* Ti4N3 (R-3m, #166): rev-vdW-DF2 (remark: doubtful: the average over energy may be far from the value at the Fermi level itself, and can even change the other way) density of electronic states g(E) within roughly 0.4 eV on either side of the Fermi level 0.489 states/eV per atom
* Ir2In3 (P-3m1, #164), (0001) surface, film 5.5 angstroms in thickness: r²SCAN+SOC (remark: doubtful) density of electronic states g(E) within roughly 0.2 eV on either side of the Fermi level 0.807 states/eV per atom
* Sr2BiF2, (101)-oriented film, around 8 Å in thickness, indices relative to the ordered structure's axes, outermost F exchanged for N: MS1 work function φ 3.50 eV
* Zn2CdIn3P3Se3 (Cm): evGW0@r²SCAN calculated band-gap energy 1.77 eV